First-principles data

Crystal & Symmetry & Case & Method & Remark & Result & expt. \\
\hline
iron silver gallium silicide Fe$_2$Ag$_4$GaSi & R-3m & - & DFT (PBE) & - & density 8.370 g/cm³; mean distance to the nearest neighbour 2.724 Å; lattice constant a 4.484 Å; lattice constant c 21.91 Å; mean distance from the Fe site to its 8 nearest neighbours 2.744 Å & - \\
cadmium cobalt oxide CdCoO$_2$ & P-4m2 & - & DFT (PBEsol) & not the ground state & net magnetic moment 0.76 μB/atom & - \\
YPbPI2 & P-6m2 & at 6 GPa & PBE+D3(BJ) & - & lattice constant a 4.291 Å; lattice constant c 10.61 Å; density 5.699 g/cm³; mean distance to the nearest neighbour 2.923 Å; shortest distance from Y to its first shell of neighbours 2.478 Å; longest distance from Y to its first shell of neighbours 2.478 Å & - \\
2H-MoTe2 & P63/mmc & -0.75% biaxial strain in the (0001) plane & DFT-LDA & doubtful & hole mass (harmonic mean over directions) 0.741 m_e & - \\
strontium titanium tin oxide Sr$_2$TiSnO$_6$ & P4/mmm & - & DFT (PBEsol) & - & volume 12.6 Å³/atom & - \\
Au4PbGeP4 & Amm2 & +2.25% biaxial strain in the (010) plane & PET-OMat-S (machine-learned potential) & - & volume 21.7 Å³/atom & - \\
cubic perovskite barium zirconate & - & - & PBE0 & - & calculated band gap 5.46 eV & band gap 5.3 eV (cubic perovskite) \\
ordered Ba$_{0.5}$Sr$_{0.5}$Sn$_{0.75}$Si$_{1.25}$ & Cm & biaxial ε$_∥$ = -3%, (001) plane & DFT (PBE) & - & volume 28.3 Å³/atom & - \\
ordered Ga$_{0.75}$Al$_{0.25}$P & Pmm2 & - & PET-OMat-S (machine-learned potential) & - & volume 20.9 Å³/atom & - \\
ordered TiS$_{1.5}$Se$_{0.5}$ & - & sheet & DFT (PBE) & - & ionization energy 6.40 eV & - \\
lanthanum scandium mercury carbide La$_3$Sc$_3$Hg$_2$C$_2$ & P-4m2 & - & PET-MAD-S 1.6 (machine-learned potential) & without LO-TO splitting & highest zone-center phonon frequency 482 cm-1 & - \\
ordered Mg$_{0.375}$Cd$_{0.375}$Zn$_{0.25}$S & C2/m & at 1.5 GPa & DFT (PBE) & doubtful & mean electron effective mass 0.27 m_e & - \\
ordered Ta$_{0.5}$Nb$_{0.5}$C & P-6 & - & PET-OMat-S (machine-learned potential) & - & elastic constant C44 116.8 GPa & - \\
Sc$_2$Al$_3$BN$_6$ & P3m1 & - & HSE06 hybrid DFT & - & calculated band gap 3.58 eV & - \\
titanium molybdenum nitride Ti$_3$MoN$_2$ & Imm2 & biaxial ε$_∥$ = -2%, (001) plane & DFT (PBE) & - & density of states within about 0.2 eV of the Fermi level 0.662 states/eV per atom; energy relative to the unstrained cell 14.39 meV/atom; mean in-plane stress, positive in tension -9.785 GPa & - \\
HfSSe & P-3m1 & - & r²SCAN+D3(BJ) & - & volume 23.6 Å³/atom & - \\